With rev-vdW-DF2, we obtain for the band of the symmetric N-C stretch of CH3 bonded to N (2 modes per cell) at the reacting site before the step O-H* + O-Hf(C5H5)(NMe2)2* → (O)2Hf(C5H5)(NMe2)* + HNMe2 (earlier: HfCp(NMe2)3 binds at O-H and loses NMe2 as HNMe2) on a-SiO₂ with 4.1 surface OH sites per nm² (1.5 nm² per periodic cell) (remark: one small patch, and a learned potential made the glass) a mean internuclear distance r of the bonds taking part in the stretch of 1.466 angstrom.